{"compound": "reaction Mo((CH3)3CN)2(N(CH3)2)2(g) + 6 O2(g) → Mo(s) + 12 CO(g) + 15 H2(g) + 2 N2(g)", "method": "optB88-vdW//rev-vdW-DF2", "remark": "this method missed its lab check, putting depositions too far uphill", "electronic energy change of the reaction, ΔE [eV]": -4.07, "thermodynamic driving force as ΔG of reaction at 200 °C, each gas at 1 bar [eV]": -22.05, "thermodynamic driving force as ΔG of reaction at 300 °C, each gas at 1 bar [eV]": -25.05, "thermodynamic driving force as ΔG of reaction at 400 °C, each gas at 1 bar [eV]": -28.07}
{"compound": "reaction Ru(cymene)(chd)(g) + 32 H2O(g) → Ru(s) + 16 CO2(g) + 43 H2(g)", "system": "chd: 1,3-cyclohexadiene, cymene: p-cymene", "method": "rev-vdW-DF2", "remark": "this method missed its lab check, putting depositions too far uphill", "electronic energy change of the reaction, ΔE [eV]": 15.85, "thermodynamic driving force as ΔG of reaction at 200 °C, each gas at 1 bar [eV]": -5.23, "thermodynamic driving force as ΔG of reaction at 300 °C, each gas at 1 bar [eV]": -8.02, "thermodynamic driving force as ΔG of reaction at 400 °C, each gas at 1 bar [eV]": -10.94}